Computed values

Compound  Symmetry  Method  Result  experimental value
CrB-type BNb  No. 63  r2SCAN, quasi-harmonic to first order  mean linear thermal expansion coefficient at 300 K from r2SCAN 5.0 ppm/°C; mean linear CTE (300–1000 K, r2SCAN) 6.2 ppm/°C; average Grüneisen parameter at 300 K (r2SCAN) 1.50; α_V B_T (300 K, r²SCAN) 4.01 MPa/K  linear thermal expansion coefficient = 12.9 10⁻⁶/K (δ, CrB type)
Ge6ScV6  No. 191  r2SCAN, quasi-harmonic to first order  mean linear thermal expansion coefficient at 300 K from r2SCAN 10.9 ppm/°C; mean linear CTE (300–1000 K, r2SCAN) 11.7 ppm/°C; average Grüneisen parameter at 300 K (r2SCAN) 1.96; α_V B_T (300 K, r²SCAN) 4.93 MPa/K  -
Cu3Ga5Y2  No. 72  r2SCAN, quasi-harmonic to first order  mean linear thermal expansion coefficient at 300 K from r2SCAN 14.3 ppm/°C; mean linear CTE (300–1000 K, r2SCAN) 14.8 ppm/°C; average Grüneisen parameter at 300 K (r2SCAN) 1.81; α_V B_T (300 K, r²SCAN) 4.21 MPa/K  -
Ge5Ti6  No. 72  r2SCAN, quasi-harmonic to first order  mean linear thermal expansion coefficient at 300 K from r2SCAN 10.3 ppm/°C; mean linear CTE (300–1000 K, r2SCAN) 11.0 ppm/°C; average Grüneisen parameter at 300 K (r2SCAN) 1.71; α_V B_T (300 K, r²SCAN) 4.16 MPa/K; coefficient of thermal expansion α_a in the a direction at 300 K calculated with r2SCAN 5.8 ppm/°C; coefficient of thermal expansion α_b in the b direction at 300 K calculated with r2SCAN 9.3 ppm/°C  -
Th3P4-type La3Se4  -  r2SCAN+rVV10, quasi-harmonic to first order  mean linear thermal expansion coefficient at 300 K from r2SCAN 15.3 ppm/°C; mean linear CTE (300–1000 K, r2SCAN) 15.8 ppm/°C; average Grüneisen parameter at 300 K (r2SCAN) 2.06; α_V B_T (300 K, r²SCAN) 3.18 MPa/K  -